Calculations on a substitutional O impurity at the N site ($\mathrm{O_{N}}$) (site 4 of 6) in In$_5$AlN$_6$ (P3m1) (1/24 substitution) with DFT-PBE (remark: doubtful: the moment doesn't fit the electron count, so bands are partly filled on this k-mesh) yield a net spin moment of the cell of 0.563 μB and a largest spin moment on one atom of 0.019 μB. With DFT (LDA), we obtain for the neutral Ga vacancy ($\mathrm{V_{Ga}}$) (next to 1 As and 3 P) in CuPt-ordered GaP$_{0.5}$As$_{0.5}$ (calculated in a cell of 28 atoms) (remark: doubtful) a net spin moment of the cell of 0.000 μB and a largest spin moment on one atom of 0.000 μB. Calculations on Bi substituting for Ti in cubic SrTiO3 (Pm-3m) (12.5% Bi) with DFT-PBE (remark: doubtful) yield a net spin moment of the cell of 0.407 μB and a largest spin moment on one atom of 0.057 μB. With MS2, we obtain for the neutral K vacancy ($\mathrm{V_{K}}$) in potassium hexahydridoplatinate(IV) (Fm$\bar{3}$m) (calculated in a cell of 36 atoms) a net spin moment of the cell of 1 μB and a largest spin moment on one atom of 0.038 μB. With PBE+D3(BJ), we obtain for Bi substituting for Se in trigonal Se (P3221) (3.7% Bi) (remark: doubtful) a net spin moment of the cell of 0.170 μB and a largest spin moment on one atom of 0.026 μB. With rev-vdW-DF2, we obtain for a substitutional Re impurity at the Mo site ($\mathrm{Re_{Mo}}$) (site 3 of 3) in WMo$_3$S$_7$Se (P3m1) (Re doping level: 11.1%) (remark: doubtful) a net spin moment of the cell of 0.106 μB and a largest spin moment on one atom of 0.061 μB. With DFT (LDA), we obtain for a neutral F interstitial ($\mathrm{F_{i}}$) in PtSSe (P3m1) (calculated in a cell of 24 atoms) (remark: doubtful) a net spin moment of the cell of 0.001 μB and a largest spin moment on one atom of 0.000 μB. With DFT-PBEsol, we obtain for a substitutional Cd impurity at the In site ($\mathrm{Cd_{In}}$) in InAlS$_3$ (R3c) (1/6 substitution) (remark: doubtful: the moment doesn't fit the electron count, so bands are partly filled on this k-mesh) a net spin moment of the cell of 0.704 μB and a largest spin moment on one atom of 0.089 μB. Calculations on the neutral Si vacancy ($\mathrm{V_{Si}}$) in β-trisilicon tetranitride (P6$_3$/m) (calculated in a cell of 28 atoms) with PBE+D3 yield a net spin moment of the cell of 3.976 μB and a largest spin moment on one atom of 1.001 μB. With PBE0, we obtain for a substitutional Te impurity at the As site ($\mathrm{Te_{As}}$) in zincblende aluminium arsenide (F$\bar{4}$3m) (1/16 substitution) (remark: doubtful) a net spin moment of the cell of 0.000 μB and a largest spin moment on one atom of 0.000 μB. With SCAN, we obtain for Ti substituting for Sc (site 1 of 2) in Sc3In2N5 (C2/m) (11.1% Ti) a net spin moment of the cell of 0.991 μB and a largest spin moment on one atom of 0.621 μB. With DFT (r2SCAN), we obtain for Ga substituting for Sn in Cu2FeSnS4 (Fmm2) (1 in 4) (remark: doubtful) a net spin moment of the cell of 0.177 μB and a largest spin moment on one atom of 3.212 μB. Calculations on the neutral Cl vacancy ($\mathrm{V_{Cl}}$) in halite (common salt) (calculated in a cell of 32 atoms) with DFT-PBEsol yield a net spin moment of the cell of 1 μB and a largest spin moment on one atom of 0.014 μB. With DFT-PBE, we obtain for a neutral H interstitial in thortveitite-type Mg2As2O7 (C2/m) (33-atom cell) a net spin moment of the cell of 1 μB and a largest spin moment on one atom of 0.312 μB. Calculations on the neutral N vacancy ($\mathrm{V_{N}}$) (site 7 of 8) in ordered Sn$_{0.5}$Ge$_{2.5}$N$_4$ (Pm) (calculated in a cell of 28 atoms) with DFT-PBE (remark: doubtful) yield a net spin moment of the cell of 0.333 μB and a largest spin moment on one atom of 0.105 μB. With PBE0+D3(BJ), we obtain for a substitutional C impurity at the N site ($\mathrm{C_{N}}$) in Hf$_3$N$_2$O$_3$ (Cmcm) (C doping level: 12.5%) (remark: doubtful) a net spin moment of the cell of 1 μB and a largest spin moment on one atom of 0.458 μB. Calculations on the neutral Mg vacancy ($\mathrm{V_{Mg}}$) in ordered Mg$_{0.5}$Zn$_{0.5}$O (P3m1) (calculated in a cell of 36 atoms) with PBE+D3(BJ) yield a net spin moment of the cell of 2 μB and a largest spin moment on one atom of 0.325 μB. Calculations on the neutral N vacancy ($\mathrm{V_{N}}$) (site 6 of 8) in ordered Ga$_{0.25}$Al$_{0.75}$N (Cm) (calculated in a cell of 32 atoms) with DFT-PBE (remark: doubtful) yield a net spin moment of the cell of 0.125 μB and a largest spin moment on one atom of 0.023 μB. With DFT-PBEsol, we obtain for Mg substituting for Bi in LaBiAl2O6 (R32) (1 in 4) (remark: doubtful) a net spin moment of the cell of 0.485 μB and a largest spin moment on one atom of 0.030 μB. Calculations on Pd substituting for Co in Co2B (I4/mcm) (25% Pd) with DFT-PBEsol (remark: doubtful) yield a net spin moment of the cell of 3.228 μB. With DFT-PBEsol, we obtain for the neutral Mg vacancy ($\mathrm{V_{Mg}}$) in B4 magnesium monoxide (calculated in a cell of 48 atoms) a net spin moment of the cell of 2 μB and a largest spin moment on one atom of 0.386 μB. With DFT (LDA), we obtain for a substitutional B impurity at the Ge site ($\mathrm{B_{Ge}}$) in trigermanium tetranitride (I$\bar{4}$3d) (1/12 substitution) a net spin moment of the cell of 1 μB and a largest spin moment on one atom of 0.110 μB. Calculations on a substitutional Bi impurity at the S site ($\mathrm{Bi_{S}}$) in antifluorite dipotassium monosulfide (1/8 substitution) with DFT-PBE yield a net spin moment of the cell of 1 μB and a largest spin moment on one atom of 0.453 μB. Calculations on a substitutional Sb impurity at the Cd site ($\mathrm{Sb_{Cd}}$) in CsNiCl3-type cesium cadmium tribromide (1/6 substitution) with DFT-PBEsol (remark: doubtful: the moment doesn't fit the electron count, so bands are partly filled on this k-mesh) yield a net spin moment of the cell of 0.824 μB and a largest spin moment on one atom of 0.247 μB.